## YScGe<sub>2</sub>O<sub>7</sub> (C2, #5)
r²SCAN results
field gradient Vzz (Y): 12.5 ×10²¹ V/m²
field gradient's asymmetry (Y): 0.81
field gradient Vzz (Sc): -3.31 ×10²¹ V/m²
field gradient's asymmetry (Sc): 0.45
quadrupole coupling size (Sc): 17.6 MHz
highest NQR line (Sc): 3.69 MHz

## K<sub>2</sub>SeBr<sub>6</sub> (P4/mnc, #128)
r2SCAN+rVV10 results
density: 3.83 g/cm³

## ordered Cs<sub>1.5</sub>Rb<sub>0.5</sub>RhO<sub>3</sub> (C2/m, #12)
HSE06 results
calculated band gap: 2.02 eV

## ordered CsBa<sub>0.25</sub>Ca<sub>0.75</sub>F<sub>3</sub> (Im-3m, #229)
r2SCAN shifted to the HSE06 gap results
refractive index at long wavelengths: 1.49
electronic permittivity: 2.23
refractive index at 589 nm: 1.50
Abbe number: 86
onset of direct absorption at 1 per μm: 8.66 eV
calculated onset above band gap: 0.07 eV

## TlBiMnF6 (P-31c)
r2SCAN+U results
field gradient Vzz (Mn): 1.45 ×10²¹ V/m²
field gradient's asymmetry (Mn): 0.00
quadrupole coupling size (Mn): 11.6 MHz
highest NQR line (Mn): 3.47 MHz
field gradient Vzz (F): 4.28 ×10²¹ V/m²
field gradient's asymmetry (F): 0.98

## PdRhTiSe4 (Cm)
r²SCAN results
elastic constant (C46): -2.6 GPa

## V<sub>4</sub>CSe<sub>5</sub> (C2/m, #12)
r²SCAN results
resistivity times mean free path along worst axis: 216 ×10⁻¹⁶ Ω m²

## Sc<sub>2</sub>Sb (I4/mmm, #139)
r²SCAN results
shear modulus: 37.2 GPa
Young's modulus: 95.2 GPa
Poisson ratio: 0.28
density: 5.00 g/cm³
hydrostatic bulk modulus: 69.7 GPa
universal anisotropy index: 0.37

## Eu2GaI (P21/m)
r2SCAN+rVV10 results
electrons per atom (filled shells, Eu 5d): 1.5
band centre from the Fermi level (filled shells, Eu 5d): -2.69 eV
electrons per atom (filled shells, Eu 4f): 6.9
band centre from the Fermi level (filled shells, Eu 4f): -0.39 eV
electrons per atom (filled shells, Ga 4s): 1.1
band centre from the Fermi level (filled shells, Ga 4s): -5.98 eV

## Ca<sub>3</sub>Rh<sub>3</sub>Zn<sub>8</sub> (Immm, #71)
r²SCAN results
nearest neighbours (Rh–Zn): 2.51 Å
nearest neighbours (Ca–Rh): 2.97 Å
nearest neighbours (Ca–Zn): 3.02 Å

## TiCoRhGe (F-43m, #216)
r²SCAN results
log moment slope with log volume: 0.24
hydrostatic bulk modulus: 199 GPa

## C<sub>9</sub>H<sub>16</sub>N<sub>2</sub>O<sub>4</sub>S (P2<sub>1</sub>, #4)
r2SCAN+rVV10 shifted to the HSE06 gap results
onset of direct absorption at 1 per μm: 6.46 eV
calculated onset above band gap: 0.20 eV
onset of direct absorption at 10 per μm: 7.14 eV
direct absorption at 589 nm: 0.00 per μm
efficiency of an ideal solar cell 0.5 μm thick by direct absorption: 0.0 %

## Y<sub>3</sub>PdGa<sub>12</sub> (P4/mmm, #123)
r²SCAN results
nearest neighbours (Ga–Ga): 2.74 Å
nearest neighbours (Pd–Ga): 2.74 Å
nearest neighbours (Y–Ga): 2.96 Å

## Sr2YAlS5 (Cmc21)
r²SCAN results
gap slope with pressure: -74.1 meV/GPa
calculated gap slope with log volume: 3.53 eV
calculated least direct gap slope with log volume: 3.15 eV
hydrostatic bulk modulus: 47.7 GPa

## W3Mo3B4 (Amm2)
r²SCAN results
unscreened plasma energy of free electrons: 5.87 eV
least unscreened plasma energy over polarisations: 5.33 eV
plasmonic quality −ε1/ε2 at 633 nm: 0.48
sunlight absorbed by an opaque piece: 33 %
daylight through a 10 nm film: 22 %
width of hyperbolic range: 0.00 eV

## Y<sub>2</sub>SbO<sub>2</sub> (I4/mmm, #139)
r²SCAN results
permittivity at 633 nm (ε1): 0.36
permittivity at 633 nm (ε2): 0.38